First-principles data

formula & symmetry & functional & calculated gap between filled and empty levels [eV] \\
\hline
Zn7S4Se2Te & R3m & DFT (PBEsol) & 0.181 \\